Calculated properties

Compound; Space group; Case; Functional; Adsorption energy of atomic hydrogen on a surface anion [eV]
tetragonal MnTi2O6; P42/mnm, No. 136; (110) face, on: anion, u: Mn 0; r2SCAN+U with 0 eV on Mn; -2.61
orthorhombic NiAl3Si2O10; Pca21, No. 29; (001) face, on: anion; DFT-r2SCAN; -1.45
monoclinic TiV9O25; P21/m, No. 11; (001) face, on: anion; r2SCAN+U; -2.59
NaCa3RuO6; R-3c; (11-20) surface, on: anion; DFT-r2SCAN; -0.74
orthorhombic TaVO5; Pnma, No. 62; (100) face, on: anion; r2SCAN+U+rVV10; -0.29
NdCu2O4; C2/c; (010) surface, on: anion; DFT-r2SCAN; -1.63
rhombohedral YBiMg2O6; R3, No. 146; (11-20) face, on: anion; DFT-r2SCAN; -2.57
triclinic CoSc10AlTa2Nb10O48; P1, No. 1; (010) face, on: anion; DFT-r2SCAN; -1.65
triclinic AgMo2O7; P-1, No. 2; (10-1) face, on: anion; r2SCAN+U; -1.76
rhombohedral Ba2NiTiO6; R3m, No. 160; (11-20) face, on: anion; DFT-r2SCAN; -2.30
Sr4MgV3O13; P-1; (100) surface, on: anion; r2SCAN+U; -2.91
triclinic Ge3Nb3O14; P-1, No. 2; (010) face, on: anion; DFT-r2SCAN; -3.14
tetragonal Lu6FeV5O24; I-4m2, No. 119; (100) face, on: anion, u: Fe 0; r2SCAN+U with 0 eV on Fe; -1.70
Sm2NiMnO6; P21/c; (112) surface, on: anion; r2SCAN+U; -1.89
hexagonal Sr5O(PO4)3; P63/m, No. 176; (0001) face, on: anion; DFT-r2SCAN; -2.81
monoclinic Ti9W2O24; P21, No. 4; (100) face; r2SCAN+U; -0.27